DFT results

Gd3Mg2Au5 (space group R-3m) by r2SCAN+rVV10 → formation enthalpy -0.8 eV atom⁻¹
GaMnLa2O6 (space group P2_1/c) by GGA-PBE → theoretical E_gap 0.8 eV
BeCN2 (space group Cm) by r2SCAN+rVV10 → cell volume per atom 9 Å³/atom
Cr3MnO6 (space group Ibca), transition: Curie by r2SCAN fit to orders → mean-field estimate of the Curie point from Jij fitted to spin-configuration energies 213 K, Weiss temperature θ from a fit to spin-configuration energies 27 K, width of the magnon spectrum from mapping the energies of magnetic orders onto a spin model 56 meV, spin wave stiffness coefficient from exchange constants fitted to spin configurations 87 meV Å²
VPSO7 (space group P2_1) by r2SCAN+rVV10 (remark: the magnetic order is undecided) → highest magnetic moment on any atom 1.50 Bohr magnetons, saturation magnetization 0.18 T, energy by which FM order is favored over the best competing order 0.6 meV per magnetic atom
MnBa2As2 (space group Ibam) by r²SCAN → theoretical minimum direct energy gap 0.98 eV
Pt4AgHg3 (space group I4/mmm) by r²SCAN → cell volume per atom 17 Å³/atom
CaCuO4B (space group Pmma) by r²SCAN → cell volume per atom 11 Å³/atom